Sr3CaHgSi [#11] | r²SCAN | theoretical band-gap energy 0.00 eV
DyHS [#194] | r2SCAN+rVV10 (remark: 4f levels left out) | theoretical band-gap energy 2.24 eV
TlBiO2 [#6] | rev-vdW-DF2 | theoretical band-gap energy 1.10 eV
CoVO4 [#63] | HSE | theoretical band-gap energy 3.10 eV
FeCrRhO4 [Imma] | r2SCAN+U | theoretical band-gap energy 1.37 eV
AgZn2AlO4 [#121] | HSE | theoretical band-gap energy 1.92 eV
Li2SrSiTe4 [#152] | r2SCAN+rVV10 | theoretical band-gap energy 1.79 eV
Sr3Pb2Ti6SnO18 [#38] | HSE | theoretical band-gap energy 2.62 eV
Sn5GeSi2 [I-4] | HSE | theoretical band-gap energy 0.34 eV
LiTlMg6O8 [#225] | HSE | theoretical band-gap energy 3.82 eV
MgCd2GeTe2Se2 [#160] | DD-RSH-CAM with spin-orbit coupling | theoretical band-gap energy 1.41 eV
ThCl2 [#194] | HSE | theoretical band-gap energy 0.46 eV
Zn15In2P12 [F222] | DD-r2SCANH with spin-orbit coupling | theoretical band-gap energy 0.93 eV
Cu3In [#194] | LDA | theoretical band-gap energy 0.00 eV
La3BiThSbHO3 [#25] | r²SCAN (remark: without spin-orbit coupling) | theoretical band-gap energy 0.07 eV
CaTaNbO4 [Pma2] | HSE | theoretical band-gap energy 2.03 eV